Computed values

crystal; symmetry; functional; remark; result
orthorhombic Si3GeC2; #36; HSE06; -; "hole mass (harmonic mean over directions) 0.563 m_e; energy of mixing from SiC and SiGe in the P63mc structure 262.0 meV/atom"
orthorhombic Ga5NP4; #44; PBEsol; doubtful: the gap is so narrow that the bands may be inverted; hole mass (harmonic mean over directions) 0.335 m_e
pyrochlore indium pyrosilicate; -; r2SCAN; -; "hole mass (harmonic mean over directions) 1.632 m_e; shear modulus (Hill average) 109.7 GPa; Young's modulus (Hill average) 288.9 GPa; elastic constant C11 466.6 GPa; elastic constant C12 160.2 GPa; elastic constant C44 87.56 GPa"
tetragonal K2TeI4; #139; AM05; -; hole mass (harmonic mean over directions) 3.490 m_e
tetragonal BaCaTi2O6; #99; PBEsol; doubtful; hole mass (harmonic mean over directions) 1.415 m_e
orthorhombic HfGe6C7; #44; r2SCAN; -; hole mass (harmonic mean over directions) 0.433 m_e
RuTlF6; R-3m; PBEsol; doubtful; hole mass (harmonic mean over directions) 2.405 m_e
monoclinic InAl2P3; #9; TASK; -; hole mass (harmonic mean over directions) 0.355 m_e
RuAg2O2F4; C2/m; LDA; doubtful; hole mass (harmonic mean over directions) 1.633 m_e
monoclinic CdHgMg4S4Se2; #6; PBEsol; -; "hole mass (harmonic mean over directions) 0.340 m_e; shear modulus (Hill average) 15.90 GPa; Young's modulus (Hill average) 43.47 GPa; highest zone-centre vibration of the computed cell 339.2 cm⁻¹; energy of mixing from HgMg2S2Se and CdMg2S2Se in the R3m structure 0.111 meV/atom; Poisson's ratio (Hill average) 0.367"
triclinic Al4Te4BrClI2; #1; EV93; -; hole mass (harmonic mean over directions) 0.781 m_e
tetragonal Bi6O8ICl; #139; r2SCAN; -; "hole mass (harmonic mean over directions) 4.588 m_e; energy of mixing from Bi3O4I and Bi3O4Cl in the P4/mmm structure 6.942 meV/atom"
tetragonal SnCd2HgSe4; #82; HLE16; -; hole mass (harmonic mean over directions) 1.128 m_e
cubic Ti4Fe3RuAl8; #215; SCAN; -; hole mass (harmonic mean over directions) 0.731 m_e
monoclinic Mg2ZnHg7S6Se4; #5; N12; -; hole mass (harmonic mean over directions) 0.128 m_e
cassiterite (tin(IV) oxide); -; revTPSS; -; hole mass (harmonic mean over directions) 1.358 m_e
rhombohedral Zn5Se3Te2; #160; r2SCAN; -; hole mass (harmonic mean over directions) 0.296 m_e
monoclinic KAuCdS2; #13; r2SCAN; -; hole mass (harmonic mean over directions) 0.952 m_e
rhombohedral ScGeBiTe4; #160; rev-vdW-DF2; -; hole mass (harmonic mean over directions) 0.238 m_e
monoclinic Al2YBiO6; #8; r2SCAN; -; hole mass (harmonic mean over directions) 1.394 m_e
triclinic ZnHgGe2P3As; #1; HSE12; -; hole mass (harmonic mean over directions) 0.182 m_e
HfZr3Se8; P1; LAK; -; hole mass (harmonic mean over directions) 0.337 m_e
monoclinic Tl2CSe2S; #9; mBEEF; -; hole mass (harmonic mean over directions) 1.355 m_e
W3Mo2S5Se5; Cm; HISS; -; hole mass (harmonic mean over directions) 0.682 m_e